Formula, System, Method, Quadrupole coupling eQVzz/h of ²⁷Al [MHz], Field-gradient asymmetry η, Net spin on the atom (in its Voronoi cell) [electrons], Net s spin on the atom (in its PAW sphere) [electrons], Net p spin on the atom (in its PAW sphere) [electrons], Net d spin on the atom (in its PAW sphere) [electrons]
w-aluminum nitride, "Zr–Hf defect pair (ZrAl–HfAl), charge -1, spin 1/2, about Cs symmetry, nucleus: Al with 4 N at 1.80 to 1.92 Å, 3.22 Å from the atom with the most spin, mean of 2 alike", HSE06, -4.96, 0.63, 0.006, 0.003, 0.002, 0.001